{"compound": "tetragonal In₂SbSe", "space_group": "P4/mmm", "method": "HSE06", "D(E) averaged from about 0.2 eV below to about 0.2 eV above EF [states/eV per atom]": 0.295, "Fermi-surface average of vF [10⁵ m/s]": 10.07}
{"compound": "orthorhombic MgPbO₂", "space_group": "Pnma", "system": "8 GPa", "method": "vdW-DF3-opt2", "computed band-gap energy [eV]": 1.87}
{"compound": "tetragonal BiZn₄CsAs₂", "space_group": "P4/mmm", "system": "under uniaxial strain of -1% in the [001] direction", "method": "HISS", "ΔE vs. the undeformed cell [meV atom⁻¹]": 0.359, "axial stress under uniaxial loading (tensile positive) [GPa]": -0.447}
{"compound": "tetragonal Ba₄H₄AtCl₃", "space_group": "I4mm", "method": "PBEsol", "formation energy from the elements [eV/atom]": -1.52}
{"compound": "monoclinic BiLaRbKSe₄", "space_group": "P2/m", "method": "PBEsol", "frequency of the lowest Γ-point optical mode (negative values denote imaginary frequencies) [cm⁻¹]": 41.11, "one-third of the trace of the high-frequency dielectric tensor": 6.857, "directionally averaged long-wavelength refractive index": 2.619}
{"compound": "trigonal Ag₂LaSrGe₂", "space_group": "P3̄m1", "method": "HSE06", "remark": "doubtful: it relaxed to a cell whose proportions differ from the given one's by over 8%", "V/N [A^3/atom]": 24.9}
{"compound": "cubic InAg₂Ta", "space_group": "F4̄3m", "method": "SCAN", "formation energy from the elements [eV/atom]": 0.45}
{"compound": "NaSi", "space_group": "P3m1", "method": "LDA", "formation energy from the elements [eV/atom]": 0.01}
{"compound": "tetragonal Hf₄N₃", "space_group": "I4/mmm", "method": "MS2", "D(E) averaged from about 0.2 eV below to about 0.2 eV above EF [states/eV per atom]": 0.441}
{"compound": "tetragonal RuNbVTa", "space_group": "P4mm", "method": "PBEsol", "D(E) averaged from about 0.2 eV below to about 0.2 eV above EF [states/eV per atom]": 0.670, "Fermi-surface average of vF [10⁵ m/s]": 4.058, "modulus of rigidity (Hill average) [GPa]": 84.56, "Young's modulus E in the Hill approximation [GPa]": 225.9, "C11 [GPa]": 347.2, "C12 [GPa]": 186.1}
{"compound": "MgNi2Ga", "space_group": "P4/mmm", "method": "SOGGA", "formation energy from the elements [eV/atom]": -0.32}
{"compound": "cubic TlNiRhCd", "space_group": "F4̄3m", "method": "RPA@r2SCAN", "formation energy from the elements [eV/atom]": 0.02}
{"compound": "tetragonal AlGa₂YN₄", "space_group": "I4̄", "system": "in the ScGa₂AlN₄ lattice", "method": "DD-RSH-CAM", "computed band-gap energy [eV]": 4.05}
{"compound": "tetragonal YLiS₂", "space_group": "P4/mmm", "method": "vdW-DF3-opt1", "V/N [A^3/atom]": 19.8}
{"compound": "monoclinic YNa₂SbTe₄", "space_group": "P2/m", "method": "PBEsol", "V/N [A^3/atom]": 30.8}
{"compound": "hexagonal Ti₂Se", "space_group": "P6₃/mmc", "system": "-3.6% biaxial strain parallel to (0001), zero out-of-plane strain", "method": "HSE06", "D(E) averaged from about 0.2 eV below to about 0.2 eV above EF [states/eV per atom]": 0.356, "ΔE vs. the undeformed cell [meV atom⁻¹]": 40.40, "average in-plane normal stress (+ tensile, − compressive) [GPa]": -11.54}
{"compound": "2H-CuYO₂", "system": "[112̄0], [11̄00] shear strain component = +1.2%", "method": "PBEsol", "computed band-gap energy [eV]": 2.61, "lab value": "unstrained CuYO2 (phase not stated): optical gap = 3.5 eV"}
{"compound": "rhombohedral ZnK₂Cs₂As₂", "space_group": "R3̄m", "method": "PBEsol", "frequency of the lowest Γ-point optical mode (negative values denote imaginary frequencies) [cm⁻¹]": 33.89}
{"compound": "ScPd5Al4", "space_group": "P4/mmm", "method": "PET-OMat-S (machine-learned potential)", "V/N [A^3/atom]": 15.3}
{"compound": "Sr2Hf2ZrO8", "space_group": "C2/m", "method": "MACE-MPA-0 (machine-learned potential)", "polycrystalline transverse sound velocity [km s⁻¹]": 2.614, "θD from the mean sound velocity [K]": 348.5}
{"compound": "rhombohedral ordered PbSe₁.₅S₀.₅", "space_group": "R3̄m", "method": "rSCAN", "remark": "doubtful: it includes the strain energy of another functional's geometry", "formation energy from the elements [eV/atom]": -0.09}
{"compound": "trigonal TaSi₂C₃", "space_group": "P3m1", "system": "under uniaxial strain of -1% in the [0001] direction", "method": "r²SCAN", "computed band-gap energy [eV]": 0.00}
{"compound": "monoclinic Zn₃PbSSe₃", "space_group": "Cm", "method": "GLLB-SC", "average electron effective mass [m_0]": 0.26}
{"compound": "Al2NP", "space_group": "R3m", "method": "SevenNet-l3i5 (machine-learned potential)", "V/N [A^3/atom]": 14.8}